At the r2SCAN with HSE06 band edges level, N on O's site in NaPO3 (P-1) (site 2i at 0.13 0.91 0.24) (remark: further charges may be stable) shows an unpaired-electron count n_unp at a net charge of 0 of 1 and an unpaired-electron count n_unp at a net charge of -1 of 0.00. According to r2SCAN+rVV10 with HSE06 band edges, N_{S} in monoclinic titanium trisulfide (TiS3) (P21/m, No. 11) (2e site (0.62, 0.25, 0.83)) has an unpaired-electron count n_unp at a net charge of 0 of 1 and an unpaired-electron count n_unp at a net charge of -1 of 0.00. At the r2SCAN with HSE06 band edges level, Sc_{Te} in tetragonal scandium tellurate (Sc2TeO6) (P42/mnm, No. 136) shows an unpaired-electron count n_unp at a net charge of 0 of 1, an unpaired-electron count n_unp at a net charge of -1 of 0.00, an unpaired-electron count n_unp at a net charge of -2 of 1 and an unpaired-electron count n_unp at a net charge of -3 of 0.00. At the r2SCAN with HSE06 band edges level, Zr on Y's site in BaY2Si2O7F2 (P-1) (site 2i at 0.17 0.2 0.62) shows an unpaired-electron count n_unp at a net charge of +1 of 0.00, an unpaired-electron count n_unp at a net charge of 0 of 1 and an unpaired-electron count n_unp at a net charge of -1 of 2. According to r2SCAN with HSE06 band edges, Fe_{Ga} in rhombohedral indium gallium zinc oxide (ZnInGaO4) (R3m, No. 160) has an unpaired-electron count n_unp at a net charge of +1 of 4 and an unpaired-electron count n_unp at a net charge of 0 of 5. At the r2SCAN with HSE06 band edges level, V_{Sr} in hexagonal Ga1 N3 Sr3 (P63/m, No. 176) (remark: further charges may be stable) shows an unpaired-electron count n_unp at a net charge of +3 of 1, an unpaired-electron count n_unp at a net charge of +2 of 0.00, an unpaired-electron count n_unp at a net charge of -1 of 1 and an unpaired-electron count n_unp at a net charge of -2 of 0.00. At the r2SCAN with HSE06 band edges level, Pb_{In} in bixbyite indium oxide (Ia-3, No. 206) (24d site (0.28, 0, 0.25)) (remark: further charges may be stable) shows an unpaired-electron count n_unp at a net charge of +1 of 0.00 and an unpaired-electron count n_unp at a net charge of 0 of 1. According to r2SCAN with HSE06 band edges, Zn_{Sr} in tetragonal As1 F1 Sr1 Zn1 (P4/nmm, No. 129) has an unpaired-electron count n_unp at a net charge of 0 of 0.00, an unpaired-electron count n_unp at a net charge of -1 of 1 and an unpaired-electron count n_unp at a net charge of -2 of 0.00. According to r2SCAN with HSE06 band edges, La_{Ba} in rhombohedral barium titanate (remark: further charges may be stable) has an unpaired-electron count n_unp at a net charge of +1 of 0.00 and an unpaired-electron count n_unp at a net charge of 0 of 1. At the r2SCAN+rVV10 with HSE06 band edges level, N vacancy in C8H14ClGaN6S2 (P-1) (site 2i at 0.2 0.93 0.91) shows an unpaired-electron count n_unp at a net charge of +1 of 0.00 and an unpaired-electron count n_unp at a net charge of 0 of 1. At the r2SCAN with HSE06 band edges level, Na_{Al} in 2H-aluminum nitride (remark: further charges may be stable) shows an unpaired-electron count n_unp at a net charge of -1 of 1 and an unpaired-electron count n_unp at a net charge of -2 of 0.00. At the r2SCAN+rVV10 with HSE06 band edges level, Al on Ga's site in Sr2GaAlSe5 (Cmc21) shows an unpaired-electron count n_unp at a net charge of +1 of 1 and an unpaired-electron count n_unp at a net charge of 0 of 0.00. According to r2SCAN with HSE06 band edges, V_{Mg} in trigonal Mg1 S1 Se1 Zn1 (P3m1, No. 156) has an unpaired-electron count n_unp at a net charge of -1 of 1 and an unpaired-electron count n_unp at a net charge of -2 of 0.00. At the r2SCAN+rVV10 with HSE06 band edges level, Zn on In's site in AgMg2InSe4 (I-42m) shows an unpaired-electron count n_unp at a net charge of 0 of 1 and an unpaired-electron count n_unp at a net charge of -1 of 0.00. According to r2SCAN+rVV10 with HSE06 band edges, As_{Zn} in rhombohedral As2 K4 Zn1 (R-3m, No. 166) has an unpaired-electron count n_unp at a net charge of +1 of 0.00 and an unpaired-electron count n_unp at a net charge of 0 of 1. According to r2SCAN+rVV10 with HSE06 band edges, V_{Pt} in monoclinic Pt2 S6 Sn1 (C2/m, No. 12) has an unpaired-electron count n_unp at a net charge of +2 of 0.00, an unpaired-electron count n_unp at a net charge of +1 of 1, an unpaired-electron count n_unp at a net charge of 0 of 0.00, an unpaired-electron count n_unp at a net charge of -1 of 1 and an unpaired-electron count n_unp at a net charge of -2 of 0.00. According to r2SCAN with HSE06 band edges, V_{Ga} in inverse spinel magnesium gallate (Imma, No. 74) (4a (0, 0, 0)) has an unpaired-electron count n_unp at a net charge of -2 of 1 and an unpaired-electron count n_unp at a net charge of -3 of 0.00. At the r2SCAN+rVV10 with HSE06 band edges level, V_{C} in triclinic C9H10N4S2 (P-1, No. 2) (Wyckoff site 2i, x = 0.09, y = 0.72, z = 0.44) shows an unpaired-electron count n_unp at a net charge of 0 of 0.00 and an unpaired-electron count n_unp at a net charge of -1 of 1. According to r2SCAN with HSE06 band edges, As on Se's site in AgCu2PSe4 (I-42m) has an unpaired-electron count n_unp at a net charge of 0 of 1 and an unpaired-electron count n_unp at a net charge of -1 of 0.00. At the r2SCAN with HSE06 band edges level, Mn_{La} in monoclinic Ag5 Ba2 La1 S6 (C2/m, No. 12) shows an unpaired-electron count n_unp at a net charge of 0 of 4 and an unpaired-electron count n_unp at a net charge of -1 of 5. According to r2SCAN with HSE06 band edges, H_{i} in monoclinic silver permanganate (AgMnO4) (P21/c, No. 14) (remark: further charges may be stable) has an unpaired-electron count n_unp at a net charge of +1 of 0.00 and an unpaired-electron count n_unp at a net charge of 0 of 1. At the r2SCAN with HSE06 band edges level, Ti on Lu's site in Lu2Ti4O11 (C2/c) (remark: further charges may be stable) shows an unpaired-electron count n_unp at a net charge of +1 of 0.00, an unpaired-electron count n_unp at a net charge of 0 of 1, an unpaired-electron count n_unp at a net charge of -1 of 2 and an unpaired-electron count n_unp at a net charge of -2 of 3. According to r2SCAN with HSE06 band edges, Mg_{Al} in anorthite (CAS2) (P-1, No. 2) (Wyckoff site 2i, x = 0.02, y = 0.78, z = 0.56) (remark: further charges may be stable) has an unpaired-electron count n_unp at a net charge of 0 of 1 and an unpaired-electron count n_unp at a net charge of -1 of 0.00. According to r2SCAN+rVV10 with HSE06 band edges, Li_{Cd} in tetragonal Cd1 Mg1 Se4 Zn2 (I-42m, No. 121) (remark: further charges may be stable) has an unpaired-electron count n_unp at a net charge of 0 of 1 and an unpaired-electron count n_unp at a net charge of -1 of 0.00.